Calculated properties

Calculations on a C-on-N substitution in tetragonal ThNAt (P4/nmm, No. 129) (1 of 8 replaced) with v2-sregTM yield a total spin magnetic moment of the cell of 1.014 μ_B and a largest local spin magnetic moment μ_spin of 0.270 μ_B. With DFT (r2SCAN), we obtain for a neutral Mg monovacancy (site 2 of 2) in orthorhombic MnMg₃O₄ (Cmmm, No. 65) (cell size N_atoms = 32) a total spin magnetic moment of the cell of 0.000 μ_B and a largest local spin magnetic moment μ_spin of 4.258 μ_B. With DFT (LDA), we obtain for a neutral O monovacancy (site 2 of 2) in rhombohedral Cr₂PbK₂O₈ (R-3m, No. 166) (cell size N_atoms = 26) a total spin magnetic moment of the cell of 1.994 μ_B and a largest local spin magnetic moment μ_spin of 1.503 μ_B. Calculations on a neutral Pd antisite on the Ca site in orthorhombic PdCaO₃ (Cmcm, No. 63) (cell size N_atoms = 30) with BEEF-vdW yield a total spin magnetic moment of the cell of 1.999 μ_B and a largest local spin magnetic moment μ_spin of 0.955 μ_B. Calculations on a neutral Ti monovacancy in monoclinic Co₂TiSe₃ (P2₁/m, No. 11) (cell size N_atoms = 24) with hybrid DFT (HSE06) yield a total spin magnetic moment of the cell of 18.02 μ_B and a largest local spin magnetic moment μ_spin of 2.426 μ_B. With DFT (r2SCAN), we obtain for a Hg-on-Al substitution in hexagonal AlCsF₄ (P-62m, No. 189) (1 of 6 replaced) a total spin magnetic moment of the cell of 1 μ_B and a largest local spin magnetic moment μ_spin of 0.335 μ_B. With DFT-PBEsol, we obtain for a Mg-on-Ti substitution in baddeleyite-type TiO₂ (P2₁/c, No. 14) (1 of 8 replaced) (remark: doubtful) a total spin magnetic moment of the cell of 0.463 μ_B and a largest local spin magnetic moment μ_spin of 0.099 μ_B. With r2SCAN+rVV10, we obtain for Se substituting for O in Sr3NiPbO6 (R-3c) (1 in 24) a total spin magnetic moment of the cell of 8 μ_B and a largest local spin magnetic moment μ_spin of 1.630 μ_B. With DFT (r2SCAN), we obtain for an Ag-on-Ca substitution in perovskite CaRbH₃ (1 of 8 replaced) a total spin magnetic moment of the cell of 1 μ_B and a largest local spin magnetic moment μ_spin of 0.267 μ_B. Calculations on Lu substituting for Ti in tetragonal SrTiO3 (I4/mcm) (1 in 8) with OFR2 (remark: doubtful: the moment doesn't fit the electron count, so bands are partly filled on this k-mesh) yield a total spin magnetic moment of the cell of 0.764 μ_B and a largest local spin magnetic moment μ_spin of 0.045 μ_B. With DFT (r2SCAN), we obtain for S substituting for Br (site 3 of 6) in RbGaBr6 (P1) (1 in 18) a total spin magnetic moment of the cell of 1 μ_B and a largest local spin magnetic moment μ_spin of 0.482 μ_B. Calculations on Bi substituting for S in Mg2CuInS4 (I-42m) (1 in 16) with DFT (r2SCAN) yield a total spin magnetic moment of the cell of 1 μ_B and a largest local spin magnetic moment μ_spin of 0.222 μ_B. Calculations on a Fe-on-vanadium substitution in orthorhombic VTiO₄ (Pca2₁, No. 29) (1 of 8 replaced) with r2SCAN+rVV10 yield a total spin magnetic moment of the cell of 11 μ_B and a largest local spin magnetic moment μ_spin of 3.999 μ_B. Calculations on a Zr-on-vanadium substitution in tetragonal V₂SiO₅ (I4₁/amd, No. 141) (1 of 8 replaced) with DFT (r2SCAN) yield a total spin magnetic moment of the cell of 15 μ_B and a largest local spin magnetic moment μ_spin of 1.819 μ_B. Calculations on a Na-on-Ba substitution in cubic InOsBa₂O₆ (Fm-3m, No. 225) (1 of 6 replaced) with GAM (remark: not the ground state) yield a total spin magnetic moment of the cell of 7.999 μ_B and a largest local spin magnetic moment μ_spin of 1.866 μ_B. With PBEsol+U, we obtain for Mo substituting for Zr in SrZrO3 (Pnma) (25% Mo) a total spin magnetic moment of the cell of 2 μ_B and a largest local spin magnetic moment μ_spin of 1.704 μ_B.